DFT results

ωB97M-V/C-PCM//B3LYP-D4 run on breaking of the In-P bond in a cluster model of InP, InCl2(H2O)-PH2, on reaction with HCl in the aqueous phase, 3 extra explicit H2O, [preassociated etchant] = 1 M, via initial coordination of the entering group to the metal (remark: this method missed its lab check; the change with temperature is unreliable; the metal has fewer neighbors than in many solids, so may react far more easily than its film; the metal may hold too few waters; ωB97M-V's barriers on metals are below measured ones) finished: log10 of the reaction rate per bond in 1/s from the Eyring equation at 80 °C with the preassociated etchant complex at 1 M = 6.1
r2SCAN+rVV10//rev-vdW-DF2 run on layer of H adatoms on the (110) surface of NiAl with mixed Al-Ni termination, lateral cell area: 0.94 nm² (remark: not checked against measurements; the surface itself rearranges) finished: adsorbate formation energy averaged over the layer, 21.3 nm⁻², with the chemical potential set by H2(g) = -0.08 eV, adsorbate formation energy averaged over the layer, 23.4 nm⁻², with the chemical potential set by H2(g) = -0.02 eV
HSE06 on r2SCAN geometries run on amorphous ternary oxide containing indium and gallium in a mole ratio of 1 to 1, 36 Ga atoms, defect-free, melt-quenched sample 1 (remark: such values missed their lab check; a learned potential made the glass) finished: overall mean magnitude of the ⁷¹Ga NMR quadrupolar coupling C_Q = 16.9 MHz, mean absolute value of C_Q (eQV_zz/h) for ⁷¹Ga in the 21 GaO4 units = 18.1 MHz, mean absolute value of C_Q (eQV_zz/h) for ⁷¹Ga in the 13 GaO5 units = 14.6 MHz
PBEsol ΔSCF on r2SCAN+rVV10 geometries run on bare monoclinic HfO2(-111), C atom (bonded to 2 C and N) of intact adsorbed aniline, coverage 0.76 per nm² (remark: not checked against measurements) finished: C 1s binding energy shift vs. C bound to N and 2 C in gaseous aniline = -0.09 eV
r2SCAN ΔSCF on r2SCAN+rVV10 geometries run on adsorbate-free W (110) facet, O atom (in C5MoO5; bonded to C; one of 3 alike) of the adsorbed product of the step Mo(CO)6 → Mo(CO)5* + CO*, surface coverage 0.88 nm⁻² (remark: not checked against measurements; the product may have lower forms; a charge-transfer final state, so the main line may lie higher) finished: O 1s binding energy plus the adsorbate-free surface's work function, minus the 1s binding energy of O bonded to C in gaseous hexacarbonylmolybdenum = -2.46 eV, final-state (screening) part of the O 1s shift (relative to O bonded to C in gaseous hexacarbonylmolybdenum, after adding the adsorbate-free surface's work function) = -2.25 eV
DFT-r2SCAN run on P-site-doped InP (F-43m) with 3.1×10²⁰ S atoms per cm³ (1.56% of that sublattice), ordered doping with neutral centers, lattice parameters constrained to undoped r2SCAN+rVV10 values, excluding spin-orbit coupling (remark: not checked against measurements) finished: n/N_D = 1
r2SCAN+rVV10 with HSE06 band edges run on zinc-blende gallium(III) antimonide [F-43m], tungsten atom occupying a gallium lattice site (W_Ga) (remark: an unsure finite-size correction; spin-orbit coupling matters here, and is left out; less sure for a partly filled d or f shell) finished: E(0/+) - E_VBM = 0.47 eV, E_CBM - E(0/+) = 0.41 eV, E(−/0) - E_VBM = 0.71 eV, E_CBM - E(−/0) = 0.17 eV
HSE06 ΔSCF on r2SCAN geometries run on low-density amorphous structure of InGaZnO4 at 5.24 grams per cubic centimetre, hydroxyl's O at interstitial H (charge -1; with two electrons trapped on metals) (remark: a learned potential made the glass; some sites may ionize in a larger cell; some sites aren't minima in HSE06; most sites include a lasting rearrangement of the glass; most sites are probably less stable than at charge +1) finished: O 1s binding energy shift scatter (1σ, 32 sites) = 0.43 eV
RPBE on r2SCAN geometries run on TaN [P-6m2], Si migration by the vacancy mechanism, on N's site, paired with a vacancy of N (remark: the same calculation in r2SCAN missed its lab check; may not be converged with the cell's size) finished: activation energy for diffusion with a frozen-in vacancy concentration = 3.64 eV
r2SCAN + one-dimensional multiphonon theory with HSE06 coupling run on zinc-blende SiGe [F-43m], Pt on Si's site, an ordered alloy, net spin 1 μB at charge -1 and 0 μB at charge -2 (remark: the same atoms are lower as another defect; the spin is unsure; one charge would lose its carrier to a band; the carrier changes its orbital on the way; from an extrapolated curve; such values missed their lab check badly, and real capture can be far faster) finished: σ_n(T = 300 K) for direct multiphonon capture of an electron at a defect of charge -1 = 6.9e-18 cm²
ωB97M-V/SMD//B3LYP-D4 run on rupture of the Si–N linkage upon OH⁻ attack on Si(OH)3–NH2 (a molecular model of silicon nitride) in aqueous media, 1 further explicit water, etchant at 1 mol/L, associative path (remark: this method missed its lab check; with so few waters the separated reactants lie too high, so the etchant seems too reactive; ωB97M-V's Si-N barriers are far below those from measured etch rates) finished: free energy of activation ΔG_act (25 °C, max. rise from reactants or any prior minimum) = 46.7 kJ/mol, log10(k_Eyring/s⁻¹) per bond at 25 °C with 1 mol/L etchant = 4.6, log_10 of the per-bond second-order Eyring rate constant (M⁻¹ s⁻¹) at 25 °C in the dilute limit = 7.9
scalar-relativistic r2SCAN run on isolated neutral Cr–Fe diatomic system, different orbitals for different spins, lowest state found finished: ⟨S**2⟩ at r = 0.2 Å = 2.00, ⟨S**2⟩ at r = 0.25 Å = 0.55, ⟨S**2⟩ at r = 0.3 Å = 0.39, ⟨S**2⟩ at r = 0.35 Å = 0.00, ⟨S**2⟩ at r = 0.4 Å = 0.00, ⟨S**2⟩ at r = 0.45 Å = 2.01
RPBE//rev-vdW-DF2 run on Al–C2H5 bond cleavage in Al(Me-amd)(C2H5)* to give Al(Me-amd)* and C2H5* on the Al/Sc-terminated (111) surface of Al3Sc, Me-amd: N,N'-dimethylacetamidinate (remark: this method puts whole depositions too far uphill) finished: ΔE_rxn (species adsorbed separately) = 0.33 eV
r2SCAN+rVV10 run on h-BN-like GaN with 8.33% Y substitution on the cation sublattice, layers constrained to be planar, wz (0001) in-plane lattice, ε_∥ = +1%, 1 SQS, Ga44Y4N48 (remark: not checked against measurements) finished: total energy difference with respect to the wurtzite-phase film = 461.2 meV per formula unit
RPBE run on Pt [Fm-3m], B migration by the interstitial mechanism, path: the lowest for long-range travel finished: diffusion energy barrier = 1.17 eV
r2SCAN+rVV10 run on antipolar orthorhombic (Pbca) ZrO2 with Y on 12.5% of the cation sites and compensating vacancies on 3.12% of the O sites, with the dopants clustered on neighbouring sites, stress-free, Zr28Y4O62 cell finished: effective number of nearest neighbors of Y = 6.4, average length of bonds to Y = 2.271 Å, effective number of nearest neighbors of Zr = 6.6, average length of bonds to Zr = 2.141 Å, effective number of nearest neighbors of O = 3.4, average length of bonds to O = 2.152 Å
B2GP-PLYP-D3(BJ)//ωB97X-D3(BJ) run on gas-phase DEA reaction GaClI + e⁻ → GaCl + I⁻ (remark: not checked against measurements) finished: thermochemical threshold E_th(0 K) = -1.97 eV
harmonic transition-state theory on rev-vdW-DF2 run on Langmuir–Hinshelwood step Zn(C2H5)2* + MoO2I2* → Zn(C2H5)2I* + MoO2I* on Mo(110) (remark: this method missed its lab check on barriers; only an estimate, as no saddle converged; a reactant or product has no intact minimum) finished: log10 of the site-normalized forward rate constant in s⁻¹ at unit coverages, 200 °C = 1.2, log10 of the site-normalized forward rate constant in s⁻¹ at unit coverages, 300 °C = 3.1, log10 of the site-normalized forward rate constant in s⁻¹ at unit coverages, 400 °C = 4.4
r2SCAN+rVV10 run on Mg_B defect in a freestanding h-BN monolayer (remark: the conduction band edge is a weakly bound state; such values missed their lab check) finished: E_CBM - E(0/+) = 5.50 eV, E_CBM - E(−/0) = 3.60 eV
harmonic transition-state theory on RPBE//rev-vdW-DF2 run on loss of H from cyclo[CH2CHCHCHCHCH](a) to yield C6H6(a) + H(a) on Rh(111) finished: log10 of the forward rate constant in s⁻¹ at 200 °C = 9.3, log10 of the forward rate constant in s⁻¹ at 300 °C = 10.0, log10 of the forward rate constant in s⁻¹ at 400 °C = 10.4, log10 of the reverse rate constant in s⁻¹ at 300 °C, per site at unit coverages = 5.0
ωB97M-V/SMD//B3LYP-D4 run on Si–N bond-breaking reaction of Si(NH2)3-N(SiH3)2 (a cluster representing silicon nitride) with F⁻ and NH4⁺ in water, 3 extra explicit H2O, [preassociated etchant] = 1 M, associative mechanism (remark: this method missed its lab check) finished: relative Gibbs energy of intermediate 3 (adduct, 25 °C, separated reactants = 0) = -19.5 kJ/mol, ΔG‡ of TS4 (Si–N bond scission) measured from the separated reactants at 25 °C = 50.4 kJ/mol, Gibbs energy ΔG of the post-reactive complex relative to the reactants at infinite separation (25 °C) = -41.7 kJ/mol
HSE06 on r2SCAN geometries run on amorphous In-Ga-Zn-O (In:Ga:Zn = 2:1:1), In atom (neighbours O at 2.02, 2.02, 2.13, 2.15 and 2.17 Å; nearest metal Zn at 3.08 Å; 2.52 Å from the defect) at interstitial H (charge +1; as a hydroxyl; nearest metals In at 2.4 Å, In at 2.5 Å, Ga at 2.6 Å, In at 2.8 Å and In at 3.0 Å) (remark: such values missed their lab check, which had only other elements; a learned potential made the glass) finished: ¹¹⁵In quadrupolar coupling constant C_Q = -235 MHz, EFG tensor asymmetry = 0.86
DFT-r2SCAN run on copper [Fm-3m], Ag_Cu at the ESF on the (111) plane (remark: not checked against measurements) finished: ΔE_seg (site adjacent to the fault plane, nearest position, negative = segregation favored) = -0.008 eV, segregation energy at the lowest-energy site near the fault (negative = bound) = -0.011 eV
LAK + Boltzmann transport with a constant mean free path run on TlCu2Se2 [I4/mmm], r2SCAN-optimized geometry (remark: the same calculation in r2SCAN missed its lab check; so anisotropic that a polycrystal's value can lie far from the mean) finished: apparent carrier conc. n_Hall at 295 K (from magnitude of avg. R_H) = 2.42 ×10²² cm⁻³, Hall mobility per nm of mean free path at 295 K = 1.11 cm²/Vs